Calculated properties

Within GGA-PBEsol, Sr2GeCrO6 (space group #164) is found to have a lowest optical phonon at the zone centre (negative if imaginary) of -73.11 cm⁻¹.

PtFeB2 (space group #74) was studied in PET-OMat-S (machine-learned potential), where its lowest optical phonon at the zone centre (negative if imaginary) equals 23.72 cm⁻¹.

CuSnO2 (space group P4mm) was studied in rev-vdW-DF2, where its lowest optical phonon at the zone centre (negative if imaginary) equals 148.8 cm⁻¹.

Sn3GeSi8 (space group #8) was studied in PET-OMAD-S (machine-learned potential), where its lowest optical phonon at the zone centre (negative if imaginary) equals 48.26 cm⁻¹.

Within GGA-PBE, Ge2ZrHfO6 (space group P4/mmm) is found to have a lowest optical phonon at the zone centre (negative if imaginary) of -228.1 cm⁻¹.

Zn4SSeTe2 (space group #160) was studied in MACE-MPA-0 (machine-learned potential), where its lowest optical phonon at the zone centre (negative if imaginary) equals 32.29 cm⁻¹.

MgGeN2 (space group R3m) was studied in PBEsol+D3(BJ), where its lowest optical phonon at the zone centre (negative if imaginary) equals 142.7 cm⁻¹.

Within SevenNet-l3i5 (machine-learned potential), Ni3IrGeSi3 (space group #6) is found to have a lowest optical phonon at the zone centre (negative if imaginary) of 111.1 cm⁻¹.

hcp Ir (space group P63/mmc) (+2% biaxial strain in the (0001) plane) was studied in PET-MAD-S 1.6 (machine-learned potential), where its lowest optical phonon at the zone centre (negative if imaginary) equals 107.5 cm⁻¹.

Within PBE+D3(BJ), zinc(II) chloride (space group #166) (at 1 GPa) is found to have a lowest optical phonon at the zone centre (negative if imaginary) of 126.2 cm⁻¹ and a mean electronic relative permittivity of 3.674.

Within r²SCAN, Ti2SiGe (space group #12) (+2.4% biaxial strain in the (001) plane) is found to have a lowest optical phonon at the zone centre (negative if imaginary) of 82.10 cm⁻¹.

Within r²SCAN, RbAgI2 (space group P-3m1) (at 3 GPa) is found to have a lowest optical phonon at the zone centre (negative if imaginary) of 61.74 cm⁻¹.

CdHf2 (space group #139) was studied in r²SCAN, where its lowest optical phonon at the zone centre (negative if imaginary) equals 88.01 cm⁻¹.

Within PET-OMat-S (machine-learned potential), Ag2MgZnH6 (space group Fm-3m) is found to have a lowest optical phonon at the zone centre (negative if imaginary) of -855.2 cm⁻¹.

WMoO5 (space group #38) was studied in SevenNet-0 (machine-learned potential), where its lowest optical phonon at the zone centre (negative if imaginary) equals 65.84 cm⁻¹.

AlGaIn2As4 (space group #25) (on the lattice of In2GaAlSb4) was studied in PET-OMAD-S (machine-learned potential), where its lowest optical phonon at the zone centre (negative if imaginary) equals 56.13 cm⁻¹.

hexagonal palladium monotelluride was studied in PET-MAD-S 1.6 (machine-learned potential), where its lowest optical phonon at the zone centre (negative if imaginary) equals 61.99 cm⁻¹.

NbRuSr2O6 (space group #123) was studied in SevenNet-0 (machine-learned potential), where its lowest optical phonon at the zone centre (negative if imaginary) equals 56.78 cm⁻¹.

Within GGA-PBE, antiperovskite PbCa3O (space group #221) (at 2 GPa) is found to have a lowest optical phonon at the zone centre (negative if imaginary) of 98.02 cm⁻¹.

TiO2 (space group P3221) (-1.6% biaxial strain in the (0001) plane) was studied in PET-OMAD-S (machine-learned potential), where its lowest optical phonon at the zone centre (negative if imaginary) equals 12.47 cm⁻¹.

Pt2Mg (space group #227) was studied in PET-OMAD-S (machine-learned potential), where its lowest optical phonon at the zone centre (negative if imaginary) equals -30.52 cm⁻¹.

Within PET-MAD-S 1.6 (machine-learned potential), Sm-type metallic lithium (+1% uniaxial strain along [0001]) is found to have a lowest optical phonon at the zone centre (negative if imaginary) of 106.8 cm⁻¹.

Within GGA-PBE, Sc5N4P (space group R-3m) is found to have a lowest optical phonon at the zone centre (negative if imaginary) of 110.4 cm⁻¹.

Within GGA-PBEsol, HfSi2O6 (space group #21) is found to have a lowest optical phonon at the zone centre (negative if imaginary) of -64.28 cm⁻¹, a mean electronic relative permittivity of 2.506 and a long-wavelength refractive index (mean over directions) of 1.583.

Mg2Na2GeSe (space group #25) was studied in SevenNet-l3i5 (machine-learned potential) (remark: doubtful: it relaxed to a cell whose proportions differ from the given one's by over 8%), where its lowest optical phonon at the zone centre (negative if imaginary) equals -36.82 cm⁻¹.

CuPt-ordered GaInSb2 was studied in MACE-MPA-0 (machine-learned potential), where its lowest optical phonon at the zone centre (negative if imaginary) equals 41.21 cm⁻¹.

Be3CS (space group #156) was studied in PET-MAD-S 1.6+D3(BJ) (machine-learned potential) (remark: doubtful: it relaxed to a cell whose proportions differ from the given one's by over 8%), where its lowest optical phonon at the zone centre (negative if imaginary) equals 132.8 cm⁻¹.

A two-dimensional structure of MoWTaS6 (-1.2% biaxial strain in its plane) was studied in r²SCAN, where its lowest optical phonon at the zone centre (negative if imaginary) equals 96.50 cm⁻¹.

Within MACE-MPA-0 (machine-learned potential), Zn3SnO4 (space group #123) is found to have a lowest optical phonon at the zone centre (negative if imaginary) of -271.0 cm⁻¹.

Within SevenNet-0 (machine-learned potential), GaInCu2O4 (space group #164) is found to have a lowest optical phonon at the zone centre (negative if imaginary) of 33.60 cm⁻¹.

Within GGA-PBE, InSc2N3 (space group P-3m1) (on the lattice of YSc2N3) is found to have a lowest optical phonon at the zone centre (negative if imaginary) of 94.81 cm⁻¹.

Within PBE+D3(BJ), In2SeS (space group #160) (+1.5% uniaxial strain along [0001], other dimensions held) is found to have a lowest optical phonon at the zone centre (negative if imaginary) of 40.81 cm⁻¹.